Simulation summary

Formula; Space group; Case; Method; Remark; Ionisation energy [eV]
O4 Sr2 V1 (100); #33; top layer O, then Sr, SrO, SrO, VO, O, O, VO, SrO, SrO, Sr, O, SrO₂, V, O, O, V and SrO, from the bulk band edges; r2SCAN+U; The ionisation energy lies outside the usual range, so it may be wrong; 1.74